DFT results

revPBE+D3 predicts that manganese thiophosphate in C2/m (remark: D3 may have made this false) has a theoretical E_g (direct) of 1.03 eV. When it is measured, the band gap is 3.0 eV (monoclinic).
r2SCAN0 gives CsCdAuS2 (cesium cadmium gold sulfide) in Cmme a theoretical E_g (direct) of 4.42 eV.
r2SCANh gives tetragonal bismuth(III) oxyiodide in P4/nmm (geometry optimized at the r²SCAN+rVV10 level) a theoretical E_g (direct) of 2.73 eV. In the lab, BiOI (P4/nmm) shows a smallest direct gap of 1.94 eV (298 K, optical absorption).
G0W0@r2SCAN predicts that 2H-aluminium nitride (at the r²SCAN equilibrium geometry) has a theoretical E_g (direct) of 6.36 eV. In the lab, it shows a band gap of 6.2 eV (2H, direct).
SCAN gives Ag3CuS2 (silver copper sulfide) in I41/amd a theoretical E_g (direct) of 0.42 eV. Experimentally, it has a band gap of 1.05 eV (jalpaite, 298 K, direct).
HLE17 gives dineodymium tritelluride in Pnma (geometry optimized at the r²SCAN+rVV10 level) (remark: 4f levels left out) a theoretical E_g (direct) of 0.42 eV. In the lab, Nd2Te3 (Th3P4 type, I-43d) shows a band gap of 0.6 eV.
HSEsol gives fluorite-type mercury difluoride a theoretical E_g (direct) of 2.76 eV.
QSGW predicts that AgAlTe2 in I-42d (on the r2SCAN+rVV10 structure) has a theoretical E_g (direct) of 2.71 eV. Experiment gives it a band gap of 2.27 eV (chalcopyrite, direct).
G0W0@r2SCAN predicts that HgSb4S8 in C2/c (geometry optimized at the r²SCAN+rVV10 level) has a theoretical E_g (direct) of 1.92 eV.
HSE06 gives SnNb2O6 in C2/c (on the r2SCAN structure) a theoretical E_g (direct) of 2.64 eV.
HSE06 predicts that chalcopyrite copper indium selenide has a theoretical E_g (direct) of 0.83 eV. Measurements on it find a band gap of 1.0 eV (chalcopyrite, direct).
HSEsol gives CaMg2Bi2 in P-3m1 a theoretical E_g (direct) of 1.11 eV.
r2SCAN predicts that ErBiW2O9 (erbium bismuth tungsten oxide) in Pnma (remark: 4f levels left out) has a theoretical E_g (direct) of 3.50 eV.
CAM-B3LYP predicts that fluorite thorium(IV) oxide (at the r²SCAN equilibrium geometry) has a theoretical E_g (direct) of 9.47 eV. As measured, it has a band gap of 5.75 eV.
G0W0@r2SCAN, plus r2SCAN's shift by spin-orbit coupling gives indium monoiodide in Cmcm (geometry optimized at the r²SCAN+rVV10 level) a theoretical E_g (direct) of 2.00 eV.
HSE06+D3 predicts that barium gadolinium niobate double perovskite in I4/m has a theoretical E_g (direct) of 4.68 eV.